Formula	Space group	System	Method	Remark	Result
ZrAuCu4	F-43m	neutral Zr vacancy, 24-atom cell	r²SCAN+SOC	-	D(E) averaged from about 0.4 eV below to about 0.4 eV above EF 0.443 states/eV per atom
Cl₆Rb₂Re(111) slab	No. 225	23.0 Å thick	r2SCAN meta-GGA	not the ground state	surface formation energy 0.09 J/m2